With r²SCAN with HSE06 band edges, we obtain for Mn_Mg in MgZn7Se8 in No. 216 (an ordered alloy, in the growth that favours it most, with chemical potentials relative to the elements of -1.87 eV for Mn and -2.8 eV for Mg) (remark: not checked against measurements) a formation energy in the 0 charge state with the Fermi level at the valence band maximum of -0.01 eV and a defect formation energy with E_F halfway between the VBM and CBM of -0.01 eV.
Calculations on S_As in luzonite Ga3AlAs4 in No. 215 (an ordered alloy, in the growth that favours it most, with chemical potentials relative to the elements of -1.84 eV for S and -0.9 eV for As) with r²SCAN with HSE06 band edges + a hydrogenic model with r²SCAN's band mass (remark: not checked against measurements) yield a formation energy in the 0 charge state with the Fermi level at the valence band maximum of 1.54 eV.
With r²SCAN with HSE06 band edges, we obtain for Rh on Zr's site in ZrSiO4 in I41/amd (in the growth that favours it most, with chemical potentials relative to the elements of -0.32 eV for Rh and -8.92 eV for Zr) (remark: an unsure finite-size correction; not checked against measurements) a formation energy in the -4 charge state with the Fermi level at the valence band maximum of 21.64 eV and a formation energy in the -5 charge state with the Fermi level at the valence band maximum of 28.20 eV.
With r²SCAN+rVV10 with HSE06 band edges, we obtain for In on Bi's site in BiSbTe3 in P2/m (an ordered alloy, in the growth that favours it most, with chemical potentials relative to the elements of -0.72 eV for In and -0.34 eV for Bi) (remark: an unsure finite-size correction; not checked against measurements) a formation energy in the 0 charge state with the Fermi level at the valence band maximum of 0.13 eV and a defect formation energy with E_F halfway between the VBM and CBM of 0.13 eV.
Calculations on Ir on Ti's site in cubic SrTiO3 in Pm-3m (in the growth that favours it most, with chemical potentials relative to the elements of -0.79 eV for Ir and -8.76 eV for Ti) with r²SCAN with HSE06 band edges (remark: not checked against measurements) yield a formation energy in the +2 charge state with the Fermi level at the valence band maximum of -3.40 eV, a formation energy in the +1 charge state with the Fermi level at the valence band maximum of -1.78 eV, a formation energy in the 0 charge state with the Fermi level at the valence band maximum of 0.01 eV, a formation energy in the -1 charge state with the Fermi level at the valence band maximum of 1.90 eV and a defect formation energy with E_F halfway between the VBM and CBM of -0.11 eV.
Calculations on Gd_In in InAl3As4 in No. 215 (an ordered alloy, in the growth that favours it most, with chemical potentials relative to the elements of -3.61 eV for Gd and -0.78 eV for In) with r²SCAN with HSE06 band edges (remark: the guest's 4f shell is frozen; not checked against measurements) yield a formation energy in the 0 charge state with the Fermi level at the valence band maximum of 2.12 eV and a defect formation energy with E_F halfway between the VBM and CBM of 2.12 eV.
With r²SCAN+rVV10 with HSE06 band edges, we obtain for Pd_i in B1 lead(II) sulfide (in the growth that favours it most, with chemical potentials relative to the elements of -0.25 eV for Pd) (remark: a lower state may be missing; the defect may not keep this charge in a larger cell; not checked against measurements) a formation energy in the +2 charge state with the Fermi level at the valence band maximum of 1.63 eV.
With r²SCAN+rVV10 with HSE06 band edges, we obtain for Pb_Ge in alpha-germanium selenide in No. 62 (in the growth that favours it most, with chemical potentials relative to the elements of -0.95 eV for Pb and 0 eV for Ge) (remark: not checked against measurements) a formation energy in the 0 charge state with the Fermi level at the valence band maximum of 0.21 eV and a defect formation energy with E_F halfway between the VBM and CBM of 0.21 eV.
Calculations on K on Hf's site in HfZrO4 in Cmmm (in the growth that favours it most, with chemical potentials relative to the elements of -2.19 eV for K and -9.21 eV for Hf) with r²SCAN with HSE06 band edges (remark: the host itself is unstable; the chemical potentials are unsure; not checked against measurements) yield a formation energy in the -1 charge state with the Fermi level at the valence band maximum of 8.09 eV, a formation energy in the -3 charge state with the Fermi level at the valence band maximum of 9.51 eV and a defect formation energy with E_F halfway between the VBM and CBM of 1.56 eV.
Calculations on Se_Sb in gallium antimonide (in the growth that favours it most, with chemical potentials relative to the elements of -1.35 eV for Se and -0.42 eV for Sb) with r²SCAN+rVV10 with HSE06 band edges (remark: an unsure finite-size correction; not converged with the cell's size; not checked against measurements) yield a formation energy in the 0 charge state with the Fermi level at the valence band maximum of 1.24 eV.
Calculations on Pd_i in cubic boron phosphide (in the growth that favours it most, with chemical potentials relative to the elements of -0.45 eV for Pd) with r²SCAN with HSE06 band edges (remark: a lower state may be missing; the defect may not keep this charge in a larger cell; an unsure finite-size correction; not checked against measurements) yield a formation energy in the +2 charge state with the Fermi level at the valence band maximum of 5.85 eV.
With r²SCAN with HSE06 band edges + a polaron self-interaction correction, we obtain for Ag_Al in GaAl3P4 in No. 215 (an ordered alloy, in the growth that favours it most, with chemical potentials relative to the elements of 0 eV for Ag and -1.42 eV for Al) (remark: not checked against measurements) a formation energy in the -1 charge state with the Fermi level at the valence band maximum of 3.08 eV and a defect formation energy with E_F halfway between the VBM and CBM of 1.93 eV.
With r²SCAN with HSE06 band edges, we obtain for Pt_La in hexagonal lanthana in No. 164 (in the growth that favours it most, with chemical potentials relative to the elements of -0.49 eV for Pt and -7.53 eV for La) (remark: the defect may not keep this charge in a larger cell; not checked against measurements) a formation energy in the +7 charge state with the Fermi level at the valence band maximum of -3.26 eV.
With r²SCAN with HSE06 band edges, we obtain for Y_Al in InAl3P4 in No. 215 (an ordered alloy, in the growth that favours it most, with chemical potentials relative to the elements of -3 eV for Y and -0.74 eV for Al) (remark: not checked against measurements) a formation energy in the 0 charge state with the Fermi level at the valence band maximum of 1.95 eV and a defect formation energy with E_F halfway between the VBM and CBM of 1.95 eV.
Calculations on interstitial Al in zinc-blende CdTe in F-43m (in the growth that favours it most, with chemical potentials relative to the elements of 0 eV for Al) with r²SCAN+rVV10 with HSE06 band edges + a hydrogenic model with r²SCAN's band mass (remark: a lower state may be missing; not checked against measurements) yield a formation energy in the 0 charge state with the Fermi level at the valence band maximum of 2.49 eV.
Calculations on Ta_Si in zinc-blende GeSi in No. 216 (with the pure elements as reservoirs) with hybrid DFT (HSE06) (remark: a hybrid suits this metal reservoir poorly; not checked against measurements) yield a formation energy in the -1 charge state with the Fermi level at the valence band maximum of 4.08 eV.